First-principles data

Crystal & Symmetry & System & Method & Surface energy [J m⁻²] \\
\hline
Y$_{6}$RuGa$_{2}$ & P$\bar{6}$2m, #189 & (10$\bar{1}$0) face, 6.7 Å thick film & DFT (r2SCAN) & 1.13 \\
InHBr & C2/m, #12 & (001) face, 17.9 Å thick film & rev-vdW-DF2 & 0.16 \\
Sr$_{2}$AuCu & P2$_{1}$/m, #11 & (010) face, 6.7 Å thick film & DFT-PBEsol & 0.68 \\
Sr$_{3}$Ca$_{5}$ & R$\bar{3}$m, #166 & (11$\bar{2}$0) face, 8.0 Å thick film & DFT-PBEsol & 0.51 \\